Calculated properties

Crystal	System	Functional	Remark	net Rh loading per cycle at T = 200 °C [atoms/nm²]	net Rh loading per cycle at T = 300 °C [atoms/nm²]	net Rh loading per cycle at T = 400 °C [atoms/nm²]
thermal ALD of Rh on Rh(111) from Rh(C2H4)2Cp, then O2, then H2	doses: 10 Pa for 2 s then 100 Pa for 10 s then 100 Pa for 10 s, with 5 s purges	a mean-field microkinetic model on r²SCAN+rVV10//rev-vdW-DF2 (worse than guessing on published processes)	this model missed its lab check; the model has no sink for the precursor's carbon, so any that stays limits growth; the slab's lower magnetic state isn't used; self-limited growth	1.9	2.0	2.1